## diamond cubic Si, Al_Si-C_i pair, charge 0, spin 1/2, about C2v symmetry, nucleus: Si with 4 Si at 2.35 to 2.36 Å, 8.95 Å from the atom with the most spin, mean of 4 alike
PBEsol on HSE06 geometries results
net spin on the atom (in its Voronoi cell): 0.004 electrons